At the r2SCAN level, CaYZn<sub>2</sub> in Fm-3m shows an electronic DOS in a window of about ±0.2 eV centered on the Fermi energy of 0.571 states/eV per atom, an average electron speed at the Fermi level of 5.543 10⁵ m/s, a polarization-averaged intraband plasma energy of 5.082 eV and a ⟨ρλ⟩ (orientational average) of 11.91 10⁻¹⁶ Ω m². According to LDA, PbZnSe2 in R3m has an elastic stiffness coefficient c<sub>13</sub> of 28.33 GPa, an elastic stiffness coefficient c<sub>33</sub> of 86.40 GPa, an elastic stiffness coefficient c<sub>44</sub> of 12.65 GPa and a polycrystalline Poisson's ratio ν (Hill average) of 0.334. According to r2SCAN, TaCo<sub>3</sub> in I4/mmm has a magnetic moment of 0.7 μB/atom. At the PBEsol level, Cs<sub>3</sub>RhF<sub>6</sub> in R-3 shows a formation enthalpy of -2.4 eV per atom. According to r²SCAN+SOC, HfZrAu4Cu2Zn4 in C2/m has a formation enthalpy of -0.3 eV per atom. According to optB86b-vdW+U, MgGa4P4S in R3m has a computed lowest direct bandgap of 1.266 eV. At the r²SCAN+SOC level, Zr<sub>8</sub>Pd in I4/mmm shows a volume of 22 Å^3/atom. At the HSE06 level, Ga3In2Bi5 in I-4m2 (+2.4% biaxial strain in the (100) plane, other dimensions held) shows a computed E<sub>g</sub> of 0.0 eV. According to HSE06, Na2InPS4 in I-42m has a computed lowest direct bandgap of 3.223 eV and a hole effective mass (harmonic mean over directions) of 1.285 mₑ. According to PBEsol, Sr2AgAuPSb in Cm has a volume of 25 Å^3/atom. At the r2SCAN level, SrMgPd<sub>2</sub> in R-3m shows a ρ(300 K) of 10 μΩ cm. At the LDA level, Hg<sub>2</sub>SeTe in I-42d shows a volume of 31 Å^3/atom. According to PBEsol, TaCu<sub>3</sub> in Pm-3m (remark: without LO-TO splitting) has a maximum zone-center phonon frequency (no LO-TO splitting) of 178 cm⁻¹. According to LDA, Ca<sub>10</sub>CuAg in I4/mmm (-2.4% biaxial strain in the (110) plane) has a volume of 32 Å^3/atom. At the LDA level, MgSc<sub>2</sub>Se<sub>4</sub> (magnesium scandium selenide) in I-42m shows a hole effective mass (harmonic mean over directions) of 1.355 mₑ, a shear modulus (VRH average) of 7.79 GPa, a Young's modulus (Voigt–Reuss–Hill average) of 21.32 GPa, an elastic stiffness coefficient c<sub>11</sub> of 32.06 GPa and an elastic stiffness coefficient c<sub>12</sub> of 27.06 GPa. At the vdW-DF-cx level, RbBrF<sub>2</sub> in R-3m shows a lowest optical-branch frequency at the BZ center (negative for an imaginary mode) of 86.90 cm⁻¹. According to r2SCAN, MgZn4Se5 in I-4m2 (-4.5% biaxial strain in the (001) plane) has a strain energy of 24.45 meV atom⁻¹ and a mean biaxial stress (tension positive) of -3.909 GPa. According to PBEsol+DMFT, Co<sub>9</sub>AlGa<sub>2</sub> in Immm has a maximum PM-phase persistent d-shell moment of 1.594 Bohr magnetons, a largest instantaneous d-electron local moment of 1.866 Bohr magnetons and a quasiparticle mass enhancement of 4.502. According to HSE06, Zn4Si3GeN8 in P1 has a computed E<sub>g</sub> of 4.6 eV. According to HSE06, Ag<sub>2</sub>SiTe<sub>3</sub> in Imm2 has a computed E<sub>g</sub> of 0.0 eV. At the r2SCAN level, PbCd4SeTe4 in I4/mmm shows a density of 7.299 g/cc, a mean distance to the closest neighbouring atom of 2.989 Å, an a-axis lattice constant of 4.306 Å, a lattice constant c of 30.59 Å and a Cd-site bond length averaged over the 6 nearest neighbours of 3.044 Å. At the r²SCAN+D3(BJ)-ATM level, In<sub>4</sub>Se<sub>3</sub>S in R3m (+0.5% uniaxial strain along [11-20]) shows a strain energy of 0.138 meV atom⁻¹ and a σ<sub>uniaxial</sub> (tensile > 0) of 0.300 GPa. According to PET-OMAD-S (machine-learned potential), Pt<sub>4</sub>InSn<sub>7</sub> in P-43m has a bulk modulus B of 95 GPa. At the HSE06 level, W<sub>6</sub>GeSi in Pm-3 (remark: without LO-TO splitting) shows a maximum zone-center phonon frequency (no LO-TO splitting) of 316 cm⁻¹. According to optPBE-vdW, Sc<sub>2</sub>SeTe<sub>2</sub> in R-3m has a volume of 28 Å^3/atom. According to PBEsol, MgIn<sub>2</sub>S<sub>4</sub> (magnesium indium sulfide) in I-4 has a total (electronic + ionic) dielectric constant of 9. According to SOGGA11-X, GeSi<sub>5</sub> in Imm2 (-0.75% uniaxial strain along [010]) has a computed lowest direct bandgap of 3.423 eV. According to optB88-vdW, Sc<sub>2</sub>Zr<sub>2</sub>FeRuCo<sub>2</sub> in I4mm (+2.4% biaxial strain in the (001) plane) has a volume of 16 Å^3/atom. According to r2SCAN, Zr<sub>8</sub>Pt<sub>2</sub>AgAu in I4/mmm (-0.8% biaxial strain in the (100) plane) has a volume of 20 Å^3/atom. At the r2SCAN level, Hf<sub>2</sub>TaN<sub>3</sub> in Immm shows a density of 14.26 g/cc, a mean distance to the closest neighbouring atom of 2.224 Å, an a-axis lattice constant of 3.161 Å, a cell length b of 4.472 Å, a lattice constant c of 9.553 Å and a Ta-site bond length averaged over the 6 nearest neighbours of 2.256 Å. According to r2SCAN, Ba<sub>2</sub>TaNbO<sub>7</sub> in Cm has a total (electronic + ionic) dielectric constant of 8. According to HSE06+D3, B2Cl3I3 in P-6 (at 0.5 GPa) has a computed E<sub>g</sub> of 3.6 eV.